Computed values

At the HSE06-D3(BJ)//r²SCAN+rVV10 with a ωB97M-V cluster correction level, the etch step (*Si)SiHF2 + H2O(g) → *SiH + SiHF2(OH)(g) (H2O breaking the last Si-Si back bond) on H-terminated Si(111) (one H per surface Si atom) (1.15 nm² cell) (remark: not checked against measurements) shows a ΔE_ads prior to reaction (< 0 when bound) of -0.20 eV, an energy of the separated products relative to the separated reactants of -1.01 eV, a relative energy of the adsorbed product state (separated reactants = 0) of -1.20 eV and a desorption energy of the gas-phase product of 0.19 eV. At the r²SCAN+rVV10 level, the etch step (*O)3Ge(OH) + HF(g) → (*O)3GeF + H2O(g) (HF replacing OH; Ge in place of the reacting Si atom) on α-cristobalite SiO2(101) surface with 4.9 single silanols/nm² (1.63 nm² cell) (remark: not checked against measurements) shows a ΔE_ads prior to reaction (< 0 when bound) of -0.66 eV, an energy of the separated products relative to the separated reactants of -0.09 eV, a relative energy of the adsorbed product state (separated reactants = 0) of -0.82 eV and a desorption energy of the gas-phase product of 0.72 eV. At the rev-vdW-DF2//r²SCAN+rVV10 level, the reaction AsH3(g) → AsH2* + H* (dissociative adsorption) at the two atoms of one dimer (bare Si and bare Si) on clean Ge(001)-2×1, with its top layer of Si (2.56 nm² cell) (remark: not checked against measurements) shows an adsorption energy of the reactant before it reacts (negative values mean binding) of -0.78 eV and a reaction energy from separated reactants to product of -2.22 eV. According to r²SCAN+rVV10, the reaction Si3H8(g) + H* → Si2H5* + SiH4(g) (exchange with a surface group; the molecule's Si atom gives one of its own H atoms to the leaving group, and takes the surface's) at a surface Ge atom on hydrogen-passivated germanium (110) surface (1.36 nm² cell) (remark: not checked against measurements) has an adsorption energy of the reactant before it reacts (negative values mean binding) of -0.33 eV, an overall reaction energy, from separated reactants to separated products of -0.44 eV, an energy change from separated reactants to products still adsorbed on the surface of -0.62 eV and an E_des of the gaseous product of 0.17 eV.